crystal	symmetry	method	result
Ag5CuSn2	Pm	GGA-PBEsol	shortest distance from Sn to its first shell of neighbours 2.821 Å; longest distance from Sn to its first shell of neighbours 3.018 Å
CdSnO₃	Cm, #8	GGA-PBE	shortest distance from Cd to its first shell of neighbours 2.228 Å; longest distance from Cd to its first shell of neighbours 2.343 Å